Simulation summary

Formula & Space group & Method & Result \\
\hline
monoclinic ordered PdGe0.5Si0.5 & P2_1/m, #11 & r2SCAN & imaginary part of the interband dielectric function at 0.5 eV 46; imaginary part of the interband dielectric function at 0.75 eV 26; imaginary part of the interband dielectric function at 1 eV 22; imaginary part of the interband dielectric function at 1.25 eV 19; imaginary part of the interband dielectric function at 1.5 eV 18; imaginary part of the interband dielectric function at 2 eV 19 \\
rhombohedral Ba-Hf-Bi compound BaHfBi2 & R-3m, #166 & r²SCAN+rVV10 & Ba 5d contribution to N(EF) in states per eV per Ba atom 0.18; Hf 5d contribution to N(EF) in states per eV per Hf atom 0.27; Bi 6s contribution to N(EF) in states per eV per Bi atom 0.001; Bi 6p contribution to N(EF) in states per eV per Bi atom 0.12 \\